Calculated properties

V3Zn2 [I4/mmm, no. 139] by PBEsol+DMFT -> largest persistent d-electron local moment in the paramagnet 0.355 Bohr magnetons, largest equal-time local magnetic moment of any d shell 1.979 Bohr magnetons, mass enhancement m*/m 1.407
CoGeMn2 [P4/mmm, no. 123], -3% biaxial strain in the (001) plane by PBEsol+DMFT -> largest persistent d-electron local moment in the paramagnet 2.149 Bohr magnetons, largest equal-time local magnetic moment of any d shell 2.727 Bohr magnetons
Cd5FeY [P4/mmm, no. 123], +0.8% biaxial strain in the (110) plane by PBEsol+DMFT (remark: not the ground state) -> largest persistent d-electron local moment in the paramagnet 2.185 Bohr magnetons, largest equal-time local magnetic moment of any d shell 2.405 Bohr magnetons
Co4N [Pm-3m, no. 221], -2% uniaxial strain along [001] by PBEsol+DMFT -> largest persistent d-electron local moment in the paramagnet 1.694 Bohr magnetons, largest equal-time local magnetic moment of any d shell 1.902 Bohr magnetons
NbRh2Zn [I4/mmm, no. 139] by PBEsol+DMFT -> largest persistent d-electron local moment in the paramagnet 0.087 Bohr magnetons, largest equal-time local magnetic moment of any d shell 1.701 Bohr magnetons, mass enhancement m*/m 1.110
V4W [I4/m, no. 87] by PBEsol+DMFT -> largest persistent d-electron local moment in the paramagnet 0.264 Bohr magnetons, largest equal-time local magnetic moment of any d shell 1.885 Bohr magnetons, mass enhancement m*/m 1.275
AuBr4Cl2CuRb2 [I4/mmm, no. 139] by PBEsol+DMFT -> largest persistent d-electron local moment in the paramagnet 0.002 Bohr magnetons, largest equal-time local magnetic moment of any d shell 0.258 Bohr magnetons
La2MgMoO6 [R-3, no. 148] by PBEsol+DMFT -> largest persistent d-electron local moment in the paramagnet 1.722 Bohr magnetons, largest equal-time local magnetic moment of any d shell 2.101 Bohr magnetons
BaVCoP2 [I-4m2] by PBEsol+DMFT -> largest persistent d-electron local moment in the paramagnet 0.595 Bohr magnetons, largest equal-time local magnetic moment of any d shell 1.948 Bohr magnetons, mass enhancement m*/m 1.554
Co4Fe3Sn [P4/mmm, no. 123], on the lattice of Fe3Co4Ge by PBEsol+DMFT -> largest persistent d-electron local moment in the paramagnet 2.361 Bohr magnetons, largest equal-time local magnetic moment of any d shell 2.612 Bohr magnetons
Ti4Mn3Ru [Pmmm], -0.8% biaxial strain in the (001) plane by PBEsol+DMFT -> largest persistent d-electron local moment in the paramagnet 0.467 Bohr magnetons, largest equal-time local magnetic moment of any d shell 1.976 Bohr magnetons, mass enhancement m*/m 1.388
Co3Ge2Nb [P4/mmm, no. 123] by PBEsol+DMFT -> largest persistent d-electron local moment in the paramagnet 0.279 Bohr magnetons, largest equal-time local magnetic moment of any d shell 1.730 Bohr magnetons, mass enhancement m*/m 1.494